{"compound": "clean (100) surface of TiN", "system": "(cyclopentadienyl)tris(dimethylamido)zirconium adsorbed on a full inhibitor layer of butanethiol (bound by BuSH → C4H9S* + ½ H2; 5.6 per nm²), 1.78 nm² supercell", "method": "rev-vdW-DF2//r2SCAN+rVV10", "remark": "not checked against measurements; the reference layer relaxed to a lower form", "molecular ΔE_ads (negative for binding) [eV]": -0.48}
{"compound": "non-crystalline SiO₂ with 4.1 surface OH groups per square nanometer", "system": "reaction OH* + Si(OH)(OtBu)3 → C12H27O4Si* + H2O (Si(OH)(OtBu)3 = tris(tert-butoxy)(hydroxy)silane) at a full inhibitor layer of (dimethylamino)trimethylsilane (bound by SiMe3(NMe2) + H* → SiC3H9* + C2H7N; 2.8 per nm²), less one molecule per cell,, supercell area 1.45 nm², p_gas = 10 Pa", "method": "transition-state theory on HSE06-D3(BJ)//r2SCAN+rVV10", "remark": "not checked against measurements; one patch of a glass that a learned potential made; the slab has a lower form; with estimated vibrations", "log₁₀ of the net reaction rate per surface site (s⁻¹) at 150 °C, side reactions ignored": -10.9, "log₁₀ of the net reaction rate per surface site (s⁻¹) at 250 °C, side reactions ignored": -9.5, "log₁₀ of the net reaction rate per surface site (s⁻¹) at 350 °C, side reactions ignored": -8.5}
{"compound": "non-crystalline HfO₂ with 6.7 surface OH groups per square nanometer", "system": "GaCl3 adsorbed on a full inhibitor layer of aniline (bound by aniline + OH* → C6H6N* + H2O; 4.2 per nm²), 1.19 nm² supercell", "method": "r2SCAN+rVV10", "remark": "not checked against measurements; one patch of a glass that a learned potential made", "molecular ΔE_ads (negative for binding) [eV]": -1.14}
{"compound": "bare Cu(111) surface", "system": "reaction Ru(tmm)(CO)3 → Ru(tmm)(CO)2* + CO* (Ru(tmm)(CO)3 = tricarbonyl(trimethylenemethane)ruthenium) at a full inhibitor layer of butylamine (bound by BuNH2 → C4H10N* + ½ H2; 6.1 per nm²), supercell area 1.48 nm², p_gas = 10 Pa", "method": "transition-state theory on optB88-vdW//r2SCAN+rVV10", "remark": "not checked against measurements; a surface atom is drawn up, over an unknown barrier; from a constrained structure, not a true saddle; the final products' energy is unknown; with estimated vibrations", "log₁₀ of the net reaction rate per surface site (s⁻¹) at 150 °C, side reactions ignored": -51.6, "log₁₀ of the net reaction rate per surface site (s⁻¹) at 250 °C, side reactions ignored": -42.0, "log₁₀ of the net reaction rate per surface site (s⁻¹) at 350 °C, side reactions ignored": -35.4}
{"compound": "bare W(110)", "system": "tetrakis(dimethylamido)hafnium adsorbed on a full inhibitor layer of imidazole (bound by imidazole → C3H3N2* + ½ H2; 6.1 per nm²), less one molecule per cell,, 1.48 nm² cell", "method": "r2SCAN+rVV10", "remark": "not checked against measurements; the inhibitors move aside, over an unknown barrier", "molecular ΔE_ads (negative for binding) [eV]": -1.20}
{"compound": "bare Ru(0001) surface", "system": "reaction Ru(tmm)(CO)3 → Ru(tmm)(CO)2* + CO* (Ru(tmm)(CO)3 = tricarbonyl(trimethylenemethane)ruthenium) at a full inhibitor layer of butyl(dimethylamino)dimethylsilane (bound by SiMe2(nBu)(NMe2) → SiC8H20N* + ½ H2; 1.9 per nm²), supercell area 1.57 nm², p_gas = 10 Pa", "method": "transition-state theory on r2SCAN+rVV10", "remark": "not checked against measurements; from a constrained structure, not a true saddle; the inhibitors move aside, over an unknown barrier; the rate leaves out the wait in a deeper state, so may be far too fast; the top may be a constrained point on the way into the layer; with estimated vibrations", "log₁₀ of the net reaction rate per surface site (s⁻¹) at 150 °C, side reactions ignored": -2.2, "log₁₀ of the net reaction rate per surface site (s⁻¹) at 250 °C, side reactions ignored": -2.1, "log₁₀ of the net reaction rate per surface site (s⁻¹) at 350 °C, side reactions ignored": -2.0}
{"compound": "a-Si₃N₄ surface bearing 4.3 NH₂ groups and 4.3 NH groups per nm²", "system": "reaction N-H* + Hf(NMe2)4 → N-Hf(NMe2)3* + HNMe2 (Hf(NMe2)4 = tetrakis(dimethylamido)hafnium) at a full inhibitor layer of (3-aminopropyl)triethoxysilane (bound by APTES → SiC9H22NO3* + H*; 1.7 per nm²), less one molecule per cell,, supercell area 1.16 nm², p_gas = 10 Pa", "method": "transition-state theory on rev-vdW-DF2//r2SCAN+rVV10", "remark": "not checked against measurements; its edge-sharing tetrahedra may be unusually reactive; one patch of a glass that a learned potential made; the slab has a lower form; with estimated vibrations", "activation energy of the reaction from the adsorbed state, from the local Arrhenius slope at 250 °C [eV]": 0.26, "log10[k(250 °C)/s⁻¹] for the adsorbed precursor state reacting": 10.6, "log kb (base 10, backward reaction, s⁻¹) at 250 °C": 10.7, "log10 of the reactive sticking probability at 250 °C": -8.1}
{"compound": "OH-terminated wz-CoO(0001), 5.7 bridge-bonded OH per nm², a model for cobalt's native oxide", "system": "tricarbonyl(cycloheptatriene)molybdenum adsorbed, 1.40 nm² supercell", "method": "transition-state theory on r2SCAN+rVV10", "remark": "not checked against measurements; includes a rearrangement of the surface; the adsorbed molecule has a nearly broken bond", "molecular desorption activation energy from the local Arrhenius slope at 250 °C [eV]": 1.24, "lg(A/s⁻¹) for desorption of the undissociated molecule, T = 250 °C": 17.6, "lg(k_des/s⁻¹), molecular desorption, T = 150 °C": 2.8, "lg(k_des/s⁻¹), molecular desorption, T = 250 °C": 5.7, "lg(k_des/s⁻¹), molecular desorption, T = 350 °C": 7.6, "lg(k_des/s⁻¹), molecular desorption, T = 450 °C": 8.9}
{"compound": "2×1-reconstructed Ge(100) with both atoms of each dimer terminated by one H apiece", "system": "reaction HfCl4 → HfCl3* + Cl*, 1.28 nm² supercell", "method": "optB88-vdW//r2SCAN+rVV10", "remark": "r2SCAN+rVV10 missed its lab check on barriers", "ETS − EIS, with the adsorbed state as initial state (IS) [eV]": 1.50, "ΔE‡ relative to the separated reactants [eV]": 0.87}
{"compound": "Si₀.₅Ge₀.₅(100) surface with each dimer's Si bearing OH and its Ge bearing H, on alternate sides of the dimer row", "system": "reaction O-H* + MoCl5 → O-MoCl4* + HCl, 1.22 nm² supercell", "method": "HSE06-D3(BJ)//r2SCAN+rVV10", "remark": "r2SCAN+rVV10 missed its lab check on barriers; its electronic state is in doubt; one random arrangement of the alloy", "ETS − EIS, with the adsorbed state as initial state (IS) [eV]": 0.65}
{"compound": "bare Co(0001) surface", "system": "reaction Mo(NtBu)2(NMe2)2 → Mo(NtBu)2(NMe2)* + NMe2* (Mo(NtBu)2(NMe2)2 = bis(tert-butylimido)bis(dimethylamido)molybdenum), 1.47 nm² supercell", "method": "RPBE//r2SCAN+rVV10", "remark": "not checked against measurements", "reaction energy to the adsorbed products, relative to the separated reactants [eV]": 0.32}
{"compound": "amorphous MoO3 with 4.1 OH per nm² (a model of molybdenum's native oxide)", "system": "reaction O-H* + HfCl4 → O-HfCl3* + HCl at a full inhibitor layer of ethanol (bound by EtOH + OH* → C2H5O* + H2O; 3.4 per nm²), 1.46 nm² cell, gas at 10 Pa", "method": "transition-state theory on ωB97M-V//r2SCAN+rVV10", "remark": "not checked against measurements; a structure isn't fully relaxed; from a constrained structure, not a true saddle; its electronic state is in doubt; one patch of a glass that a learned potential made; the separated products may be too high; with estimated vibrations", "log₁₀ of the net reaction rate per surface site (s⁻¹) at 150 °C, side reactions ignored": -1.7, "log₁₀ of the net reaction rate per surface site (s⁻¹) at 250 °C, side reactions ignored": 1.6, "log₁₀ of the net reaction rate per surface site (s⁻¹) at 350 °C, side reactions ignored": 2.3}
{"compound": "disordered RuO₂ layer on Ru(0001), with 3.8 OH per nm² (a model of ruthenium's native oxide)", "system": "tricarbonyl(trimethylenemethane)ruthenium adsorbed on a full inhibitor layer of pyridine (bound by pyridine → pyridine*; 1.9 per nm²), supercell area 1.57 nm², p_gas = 10 Pa", "method": "transition-state theory on rev-vdW-DF2//r2SCAN+rVV10", "remark": "not checked against measurements; its electronic state is in doubt; one patch of a glass that a learned potential made; the reference layer relaxed to a lower form; with estimated vibrations", "log₁₀ of the equilibrium fractional surface coverage of the undissociated molecule at 250 °C, reactions excluded": -5.7}
{"compound": "bare Mo(110) surface", "system": "reaction Mo(CO)6 → Mo(CO)5* + CO* at a full inhibitor layer of 2,2,6,6-tetramethyl-3,5-heptanedione (enol) (bound by Hthd → C11H19O2* + ½ H2; 1.3 per nm²), supercell area 1.54 nm², p_gas = 10 Pa", "method": "transition-state theory on r2SCAN+rVV10", "remark": "not checked against measurements; from a constrained structure, not a true saddle; the rate leaves out the wait in a deeper state, so may be far too fast; the top may be a constrained point on the way into the layer; with estimated vibrations", "log₁₀ of the net reaction rate per surface site (s⁻¹) at 150 °C, side reactions ignored": 2.7, "log₁₀ of the net reaction rate per surface site (s⁻¹) at 250 °C, side reactions ignored": 1.6, "log₁₀ of the net reaction rate per surface site (s⁻¹) at 350 °C, side reactions ignored": 0.9}